Calculated properties

When the recoil ejection of HfCl from the surface of aminated monoclinic HfO2(001), with 3.8 bridging NH2 and 3.8 bridging OH per nm², then modified (NH2 replaced by Cl: 0.9 per nm²) (kick along the outward normal to the group HfCl as a whole, which has 5 Hf-O bonds to the surface and whose Hf lies 2.54 Å below the highest atom, 1.06 nm² cell at 0 K, one trajectory after a recoil of 17.14 eV, the departing fragment being the kicked atoms with any ligands that hung on them, less any that have broken away) is calculated with r²SCAN molecular dynamics (remark: may be off, as the trajectory didn't conserve energy well), the KE_⊥ of the departing fragment at 13.3 fs is 15.66 eV, the KE_⊥ of the departing fragment at 26.8 fs is 13.33 eV, the KE_⊥ of the departing fragment at 43.3 fs is 11.00 eV, the KE_⊥ of the departing fragment at 58.3 fs is 9.39 eV, the KE_⊥ of the departing fragment at 77.8 fs is 7.08 eV and the KE_⊥ of the departing fragment at 97.3 fs is 6.31 eV.